Simulation summary

Within MACE-MPA-0 (machine-learned potential), PbSn₄O₉ (C2) (remark: doubtful: the cell is unstable against strain in DFT) is found to have a shear modulus (Hill average) of 19.85 GPa, a Young's modulus (Hill average) of 54.75 GPa, a Poisson's ratio (Hill average) of 0.379, a longitudinal speed of sound in a polycrystal of 4.091 km/s, a transverse speed of sound in a polycrystal of 1.806 km/s and an elastic Debye temperature of 240.4 K. Within DFT-r2SCAN, InTlCl₆ (R3̄) is found to have a volume of 25.6 Å³ per atom. MnS₆F₂ (C2/m) (-1.2% biaxial strain parallel to (010)) was studied in DFT-HSE06, where its theoretical band gap equals 2.34 eV. CsRbAgAs (P2₁/m) (fixed CsRbAgSb cell) was studied in DFT-HSE06, where its theoretical smallest direct gap equals 1.172 eV. Within MACE-MPA-0 (machine-learned potential), Ni7PdAl4 (Pm) is found to have a shear modulus (Hill average) of 60.86 GPa, a Young's modulus (Hill average) of 162.6 GPa, a Poisson's ratio (Hill average) of 0.336, a longitudinal speed of sound in a polycrystal of 5.833 km/s, a transverse speed of sound in a polycrystal of 2.899 km/s and an elastic Debye temperature of 423.7 K. Within GLLB-SC, Pb2MgSe3 (Immm) is found to have a hole mass (harmonic mean over directions) of 0.243 m_e. Within r2SCAN+rVV10, MnC₁₈N₅H₁₆O₄ (P1̄) is found to have a net magnetic moment of 0.09 μB per atom. Within MS-PBEl, Pb₄SSe₃ (R3̄m) is found to have a volume of 28.9 Å³ per atom. Pb4SnS3Te2 (R3m) was studied in DFT-HSE06 (remark: doubtful: it includes the strain energy of another functional's geometry), where its formation energy equals -0.45 eV per atom. Ta₅Zn₃ (I4/mcm) was studied in PET-MAD-S 1.6 (machine-learned potential), where its formation energy equals 0.00 eV per atom. Na₃MnCl₅ (I4/mcm) was studied in DFT-PBEsol, where its mean electron effective mass equals 3.68 electron masses. Pd2AuBi4 (R-3m) (at 1 GPa) was studied in MACE-MPA-0 (machine-learned potential), where its volume equals 25.4 Å³ per atom. Within DFT-PBEsol, CeScNi₂Bi₂ (P4̄m2) (fixed LaCeNi₂Bi₂ cell) is found to have a spin polarisation near the Fermi level of 82.73 % and a largest spin moment on one atom of 0.756 μB. Within DFT-HSE06, HgIn₇ (Fm3̄m) (remark: doubtful: it includes the strain energy of another functional's geometry) is found to have a formation energy of 0.00 eV per atom. SbAs₅S₃Se₆ (Cm) (+3% [100] uniaxial strain) was studied in r2SCAN+D3(BJ), where its mean electron effective mass equals 0.19 electron masses. V₃CoN₂ (P6₃/mmc) was studied in DFT-r2SCAN (remark: doubtful), where its density equals 6.525 g/cm³, its mean distance to the nearest neighbour equals 2.101 Å, its lattice constant a equals 2.851 Å, its lattice constant c equals 17.34 Å and its mean distance from the Co site to its 12 nearest neighbours equals 2.710 Å. Within DFT-PBEsol, TiMo₂TaSi₄ (Pmm2) (-1.2% biaxial strain parallel to (100)) is found to have a mean in-plane stress, positive in tension of -3.559 GPa. Ba2TiTaO6 (Fm-3m) (at 1.5 GPa) was studied in r2SCAN-L, where its density of states within about 0.2 eV of the Fermi level equals 0.233 states/eV per atom. YCoIn₅ (P4/mmm) (+1.6% [001] uniaxial strain) was studied in DFT-PBEsol, where its density of states within about 0.2 eV of the Fermi level equals 0.351 states/eV per atom, its energy relative to the unstrained cell equals 1.836 meV/atom and its uniaxial stress, positive in tension equals 1.701 GPa. Within DFT (LDA), germanium disulfide (GeS₂) (I4̄2d) (remark: doubtful: it relaxed to a cell whose proportions differ from the given one's by over 8%) is found to have a theoretical band gap of 2.23 eV. When GeS2 (phase not stated) is measured, the band gap is 3.4 eV. HfCrNb₂C₄ (C2/m) (fixed TiCrNb₂C₄ cell) was studied in PBEsol+DMFT, where its largest lasting moment of a d shell in the paramagnet equals 1.090 μB, its largest instantaneous moment of a d shell equals 2.134 μB and its mass enhancement of the quasiparticles equals 1.979. Ni₂Ag₃ (I4/mmm) was studied in rev-vdW-DF2, where its net magnetic moment equals 0.18 μB per atom. K₂Cu₂STe (Amm2) was studied in DFT-PBEsol, where its mean electron effective mass equals 0.33 electron masses. Within DFT-PBEsol, ZrMoCrN₃ (Imm2) is found to have a lattice constant a of 2.890 Å, a lattice constant b of 3.616 Å, a lattice constant c of 11.57 Å, a density of 7.720 g/cm³ and a mean distance to the nearest neighbour of 1.948 Å.